Simulation summary

At the r2SCAN+rVV10 level, the reaction GeH3SiH3(g) → GeH2SiH3* + H* (dissociative adsorption) at facing atoms of two dimer rows (bare Si and bare Si) on adsorbate-free Si(001)-(2 × 1) (calculated in a cell of 2.36 square nanometers) (remark: a state with two lone dangling bonds may have a lower, spin-polarized form) shows a length of the new Ge-Si bond in the product of 2.38 Å and a length of the new H-Si bond in the product of 1.49 Å.